Simulation summary

Hf2ZrTaSe8 [No. 10], +0.5% [010] uniaxial strain
functional: r2SCAN+D3(BJ)
first-shell Ta bond distance (max.): 2.626 Å

Sn3As2 [No. 224], pressurized to 1 GPa
functional: PET-OMat-S (machine-learned potential)
volume: 30.8 Å^3/atom

hexagonal Co2Ge [No. 194]
functional: GGA-PBE
electronic DOS in a window of about ±0.2 eV centered on the Fermi energy: 1.024 states/eV per atom

NaSr2SiI [No. 99], +4.5% [100]/[001] shear strain
functional: GGA-PBEsol
remark: without LO-TO splitting
maximum zone-center phonon frequency (no LO-TO splitting): 278 cm^-1

VCo2Al [Fm-3m]
functional: DFT-LDA
volume: 11.1 Å^3/atom

TiSn [No. 194]
functional: GGA-PBEsol
min. optical phonon freq. at Γ (imag. as negative): 44.26 cm^-1

PrBi2O4Br [No. 123]
functional: r2SCAN meta-GGA
computed E_gap: 0.00 eV

ZrSiC2 [No. 156], biaxially strained by -0.8% in the (0001) plane
functional: PET-OMat-S (machine-learned potential)
volume: 13.3 Å^3/atom

GaSbSTe2 [R3m]
functional: PET-OMat-S+D3(BJ) (machine-learned potential)
ΔEf: -0.20 eV per atom

InGa2N3 [No. 156], +2.25% [11-20]/[0001] shear strain
functional: GGA-PBEsol
strain energy: 1.279 meV atom⁻¹
τ_shear: 1.443 GPa

RbBSe3 [No. 14], (100) biaxial strain, ε∥ = +1.6%, ε⊥ = 0
functional: PBE0@PBE
computed E_gap: 3.27 eV

TaNbN2 [No. 25]
functional: LAK
electronic DOS in a window of about ±0.2 eV centered on the Fermi energy: 0.031 states/eV per atom